Computed values

OFR2 gives W2RuNi2Si4 [P3m1] an average volume per atom of 14.6 A^3/atom. AM05 gives TiNi4S4 [I-42m] an average volume per atom of 15.2 A^3/atom.